DFT results

When an ordered monolayer of the phosphonic acid C10H6F17O3P (R-PO(OH)2 → RPO3H* + ½ H2, R = 1H,1H,2H,2H-perfluorodecyl) on clean W(110) (3.54 molecules per nm², 1 per cell) is calculated with rev-vdW-DF2, the gauche defect count of the molecular tails is 0 per cell, the mean count of surface attachment bonds is 2 per molecule and the mean bonding distance between oxygen in the molecule and tungsten in the surface is 2.12 Å.